compound & system & functional & remark & ¹⁷O QCC (C_Q) [MHz] & quadrupole asymmetry parameter η \\
\hline
amorphous InGaZnO4 generated with a cooling rate of 270 K/ps & O atom (bonded to 3 Ga; 2.68 Å from the defect) at interstitial H (charge -1; as H on metal; nearest metals Ga at 1.6 Å, Ga at 2.3 Å, In at 2.5 Å, Ga at 3.0 Å and Ga at 3.2 Å) & r2SCAN meta-GGA & such values missed their lab check; a learned potential made the glass; usually not the lowest form at this charge & 6.69 & 0.32 \\